According to r2SCAN meta-GGA, the Zn-Si pair (Zn_Ga–Si_Ga) in α-GaN (charge 0, C1 symmetry, local vibrational mode: the 8th highest of 8, in a phonon gap) (remark: its lab check passed, but had no case like this) has a ²⁸Si→³⁰Si isotope shift of the harmonic frequency for the defect's Si atom of -4.9 1/cm.
At the r2SCAN meta-GGA level, the Te-C pair (Te_As–C_As) in ZB GaAs (charge 0, Cs symmetry, local vibrational mode: the 2nd highest of 3) shows a harmonic isotopic shift Δν relative to ¹²C on ¹³C labeling of the defect's C atom of -20.8 1/cm.